First-principles data

NaBaIn3P4 (space group P-43m) was studied in MACE-MPA-0+D3(BJ) (machine-learned potential), where its C11 equals 54.51 GPa, its C12 equals 40.45 GPa and its C44 equals -5.87 GPa.